Calculated properties

KCu4MgV3O13 in P21/m
functional: DFT-r2SCAN
site magnetic moment (max.): 0.66 Bohr magnetons
saturation magnetisation μ_0M_s: 0.00 T
energy of the lowest non-ferromagnetic order relative to the ferromagnetic state: -17 meV per magnetic atom